First-principles data

rhombohedral Sc4AuCu2Ga (space group R-3m, no. 166), Ag substituting for Au (AgAu), substituted fraction x = 1/4
functional: r²SCAN
density of states within about 0.4 eV of the Fermi level: 0.670 states/eV per atom

hexagonal La6GaSb2 (space group P-62m, no. 189), (10-10) face, t_film = 22.1 Å
functional: HISS
density of states within about 0.2 eV of the Fermi level: 1.050 states/eV per atom

tetragonal Sr2AgCu3Sb4 (space group P-4m2, no. 115), neutral Sb vacancy defect (VSb) (site 1 of 3), 30 atoms per supercell, pure elements as reference
functional: PBEsol
formation energy: 0.79 eV

orthorhombic In6NPSb4 (space group Pmm2, no. 25), Ge substituting for Sb (GeSb) (site 1 of 2), substituted fraction x = 1/8
functional: AM05
remark: doubtful: it includes the strain energy of another functional's geometry
substitution energy: 0.63 eV

cubic Mn3Rh (space group Pm-3m, no. 221), (111) face, t_film = 4.1 Å
functional: r²SCAN
density of states within about 0.2 eV of the Fermi level: 1.399 states/eV per atom

cubic NbRhCuIn (space group F-43m, no. 216)
functional: PBEsol
bulk modulus: 186 GPa

monoclinic CaP3 (space group C2/m, no. 12), (100) face, t_film = 7.9 Å
functional: HSE06
remark: doubtful: it includes the strain energy of another functional's geometry
surface energy: 1.08 J/m2

hexagonal Sr6ZnBi2 (space group P-62m, no. 189), (10-10) face, t_film = 7.6 Å
functional: BEEF-vdW
work function: 2.79 eV

CaLa2ZrO6 (space group R3)
functional: PBE0-1/3
computed widest gap near the Fermi level: 7.512 eV
computed gap between filled and empty levels: 7.512 eV

tetragonal Zr2BiO2 (space group I4/mmm, no. 139), (101) face, t_film = 7.1 Å
functional: LDA
remark: doubtful: it includes the strain energy of another functional's geometry
surface energy: 1.28 J/m2

BaInGa2Ge (space group C2), (100) surface, 7.2 Å film
functional: r²SCAN
remark: doubtful: it includes the strain energy of another functional's geometry
surface energy: 0.49 J/m2

trigonal MgPbSnS3 (space group P3m1, no. 156)
functional: r2SCANh
computed widest gap near the Fermi level: 0.718 eV
computed gap between filled and empty levels: 0.718 eV